compound & space group & theory & optical reflectivity R at 450 nm [%] & optical reflectivity R at 550 nm [%] & optical reflectivity R at 633 nm [%] & optical reflectivity R at 650 nm [%] \\
\hline
tetragonal Fe₄CoPtSi₂ & P4̄m2, #115 & r²SCAN & 50 & 53 & 59 & 60 \\
tetragonal Zr₂RhAu & P4/mmm, #123 & r²SCAN & 35 & 52 & 65 & 68 \\
monoclinic CoTh₂Br₂ & C2/m, #12 & r²SCAN+rVV10 & 33 & 34 & 29 & 28 \\
Zr2PtP & P21/m & r²SCAN & 42 & 44 & 46 & 46 \\